{"compound": "wurtzite GaN", "space_group": "P63mc", "system": "Na on Ga's site, charge +1, 3 unpaired electrons", "method": "r2SCAN", "off-center displacement of Na [Å]": 0.03}